Computed values

[DFT-PBE] Cd3O4Zn in Pm-3m, no. 221 (remark: doubtful): density of states N(E) averaged over approximately EF ± 0.4 eV = 0.047 states/eV per atom
[DFT-r2SCAN] MoN2Ru in P63/mmc, no. 194, neutral Mo vacancy defect (Vac_Mo), 32-atom cell: density of states N(E) averaged over approximately EF ± 0.4 eV = 0.671 states/eV per atom
[DFT-PBEsol] Th3Y in Pm-3m, no. 221, substitutional La impurity at the Th site (La_Th), 1 in 24: density of states N(E) averaged over approximately EF ± 0.4 eV = 1.577 states/eV per atom
[r2SCAN+D3(BJ)] NbS6W2, substitutional Cl impurity at the S site (Cl_S) (next to 1 Nb and 2 W) in a sheet, 1 in 30: density of states N(E) averaged over approximately EF ± 0.4 eV = 0.271 states/eV per atom
[DFT-PBE] As2W in C2/m, no. 12: density of states N(E) averaged over approximately EF ± 0.4 eV = 0.424 states/eV per atom
[DFT-PBE] AgAu3IrPt in P4mm, no. 99: density of states N(E) averaged over approximately EF ± 0.4 eV = 0.693 states/eV per atom
[r2SCAN+rVV10] CoHf2Ni3Si4 in C222, no. 21: density of states N(E) averaged over approximately EF ± 0.4 eV = 0.436 states/eV per atom, spin polarisation of the electronic states near the Fermi level = -0.83 %, max. atomic spin moment ms = 0.980 μB
[PW91] MoNiP in P-62m, no. 189: density of states N(E) averaged over approximately EF ± 0.4 eV = 0.660 states/eV per atom
[r2SCAN+rVV10] C3GeSi4 in P-43m, no. 215, substitutional B impurity at the Ge site (B_Ge), 1 in 4 (remark: doubtful): density of states N(E) averaged over approximately EF ± 0.4 eV = 0.156 states/eV per atom
[LAK] HfMg in R-3m, no. 166, neutral Hf vacancy defect (Vac_Hf), 32-atom cell: density of states N(E) averaged over approximately EF ± 0.4 eV = 0.718 states/eV per atom
[revPBE] Ga2Ta3 in P4/mbm, no. 127, substitutional Si impurity at the Ga site (Si_Ga), 25% Si: density of states N(E) averaged over approximately EF ± 0.4 eV = 0.321 states/eV per atom
[SCAN] C2TaTi in P2/m, no. 10: density of states N(E) averaged over approximately EF ± 0.4 eV = 0.271 states/eV per atom
[DFT (LDA)] CoNi4AlSi4 in Cmmm: density of states N(E) averaged over approximately EF ± 0.4 eV = 0.371 states/eV per atom
[DFT-PBEsol] HfN4Zr3 in R-3m, no. 166: density of states N(E) averaged over approximately EF ± 0.4 eV = 0.303 states/eV per atom
[DFT-PBEsol] CuNiCo4S8 in F-43m: density of states N(E) averaged over approximately EF ± 0.4 eV = 0.521 states/eV per atom, enthalpy of mixing ΔH_mix from the Fd-3m end members CuCo2S4 and NiCo2S4 = 4.873 meV atom⁻¹
[DFT (LDA)] Cu2HfSi4Zr in P4mm, no. 99 (remark: doubtful): density of states N(E) averaged over approximately EF ± 0.4 eV = 0.347 states/eV per atom
[DFT-PBEsol] C2HfZr in R-3m, no. 166, neutral Zr antisite on the Hf site (Zr_Hf), 28-atom cell: density of states N(E) averaged over approximately EF ± 0.4 eV = 0.155 states/eV per atom
[DFT-r2SCAN] Li in P-3m1: density of states N(E) averaged over approximately EF ± 0.4 eV = 0.431 states/eV per atom
[DFT-r2SCAN] CuO in P42/mmc, no. 131, substitutional N impurity at the O site (N_O), 25% N: density of states N(E) averaged over approximately EF ± 0.4 eV = 0.441 states/eV per atom
[DFT-PBEsol] A15 Nb3Ge in Pm-3n, neutral Nb vacancy, 32-atom cell (remark: doubtful): density of states N(E) averaged over approximately EF ± 0.4 eV = 0.925 states/eV per atom
[DFT-PBE] GePtSiZr in Pmm2, no. 25: density of states N(E) averaged over approximately EF ± 0.4 eV = 0.492 states/eV per atom
[DFT-PBEsol] TaNSe in P4/nmm: density of states N(E) averaged over approximately EF ± 0.4 eV = 0.109 states/eV per atom, Hill-averaged shear modulus GH = 66.30 GPa, VRH Young's modulus = 178.8 GPa, elastic stiffness c11 = 275.3 GPa, elastic stiffness c12 = 203.8 GPa, elastic stiffness c13 = 135.0 GPa
[r2SCAN+SOC] LaPd5YZn5 in P3m1, no. 156, neutral Zn antisite on the Pd site (Zn_Pd) (next to 3 La, 3 Pd and 6 Zn), 36-atom cell: density of states N(E) averaged over approximately EF ± 0.4 eV = 0.403 states/eV per atom
[DFT-PBE] CoFePd2 in Pmmm, no. 47, substitutional Mn impurity at the Fe site (Mn_Fe), 1 in 8: density of states N(E) averaged over approximately EF ± 0.4 eV = 0.970 states/eV per atom, spin polarisation of the electronic states near the Fermi level = -65.54 %, total spin moment ms of the cell = 46.2 μB, max. atomic spin moment ms = 3.696 μB
[WC] Al8Co4Hf in C2/m, no. 12, neutral Co antisite on the Al site (Co_Al) (next to 6 Al and 4 Co), 26-atom cell: density of states N(E) averaged over approximately EF ± 0.4 eV = 0.724 states/eV per atom
[AM05] Ge2Sn in P3m1, P substituting for Sn (site 2 of 2), 1 in 8: density of states N(E) averaged over approximately EF ± 0.4 eV = 0.133 states/eV per atom
[DFT-r2SCAN] Si2CGe in R3m, neutral C-on-Si antisite (next to 1 C), 28-atom cell: density of states N(E) averaged over approximately EF ± 0.4 eV = 0.037 states/eV per atom
[rev-vdW-DF2] Br3I3Ru2 in Amm2, no. 38, substitutional Se impurity at the I site (Se_I) (site 2 of 2), 1 in 12: density of states N(E) averaged over approximately EF ± 0.4 eV = 0.694 states/eV per atom
[DFT-PBEsol] TaNbCN in P3m1: density of states N(E) averaged over approximately EF ± 0.4 eV = 0.505 states/eV per atom
[RPBE] ZrTiN2 in R-3m, Hf substituting for Zr, 1 in 7: density of states N(E) averaged over approximately EF ± 0.4 eV = 0.386 states/eV per atom
[DFT-r2SCAN] Mo3RuSi8 in Cmmm, no. 65: density of states N(E) averaged over approximately EF ± 0.4 eV = 0.294 states/eV per atom
[DFT-PBE] Al5Mo in R-3c, no. 167, neutral Mo vacancy defect (Vac_Mo), 48-atom cell: density of states N(E) averaged over approximately EF ± 0.4 eV = 0.287 states/eV per atom